{"compound": "CuCoMn2Ge2", "space_group": "#187", "method": "MACE-MPA-0 (machine-learned potential)", "bulk modulus K [GPa]": 119}